Calculated properties

* oxygen-vacancy–selenium complex near the interface of an amorphous SiO₂ film on amorphous InGaZnO₄, 1.3 Å from interface 1 on the amorphous InGaZnO₄ side: TASK (remark: one site in one model; shallow levels aren't counted; the passivant doesn't stay bonded at the defect; includes a wider rearrangement of the stack; a more oxidized form may be more stable) equilibrium charge state for EF = E_VBM of a-InGaZnO₄ 6 e, q(EF = E_CBM), a-InGaZnO₄ 0.00 e